Calculated properties

formula & symmetry & system & method & average volume per atom [Å^3/atom] \\
\hline
ZrSnS4 & P-3m1 & 1 + 1 superlattice & r2SCAN+rVV10 & 22.9 \\